DFT results

rev-vdW-DF2 predicts that SnPt3S3Se5 in Pm has a theoretical band gap E_g of 0.00 eV.
PBEsol+DMFT gives NbWS4 in R3m a theoretical band gap E_g of 0.00 eV.
HSE03 predicts that Ti3Mo5 in P4/mmm (-2.4% biaxial strain in the (110) plane) has a theoretical band gap E_g of 0.00 eV.
PBEsol gives V3PO7 in R3m (spins parallel) (remark: doubtful: the gap is so narrow that the bands may be crossed or inverted) a theoretical band gap E_g of 0.13 eV.
HSE06 gives KTlBa2Br6 in R3 a theoretical band gap E_g of 5.24 eV.
Experiment gives unstrained Ti3C2Si (P63/mmc) a band gap of 0 eV (a metal, no gap). MS1 gives alpha-Ti3C2Si ((10-10) in-plane biaxial strain of +3%) a theoretical band gap E_g of 0.00 eV.
HSE06 gives Mg2Zn2CdSe4Te in Cm (Cm order with 47% unlike pairs) a theoretical band gap E_g of 1.57 eV.
HSE12+SOC predicts that ZrCdMg2 in P4/mmm has a theoretical band gap E_g of 0.00 eV.
PBE0 gives Al4GaAs5 in I-4 a theoretical band gap E_g of 2.76 eV.
In the lab, unstrained Sr3V2O8 (rhombohedral, R-3m) shows an optical gap of 3.85 eV (fundamental absorption boundary, optical absorption). HSE06 gives Sr3V2O8 in R-3m (under uniaxial strain of +0.75% in the [1-100] direction) a theoretical band gap E_g of 5.24 eV.
In the lab, unstrained CdS (sphalerite, F-43m) shows a band gap of 2.42 eV (298 K). PBE0 predicts that cubic CdS in F-43m (under uniaxial strain of +2% in the [110] direction) has a theoretical band gap E_g of 2.57 eV.
When TaB2 (P6/mmm) is measured, the band gap is 0 eV (metallic, no gap). LDA+SOC gives AlB2-type TaB2 in P6/mmm a theoretical band gap E_g of 0.00 eV.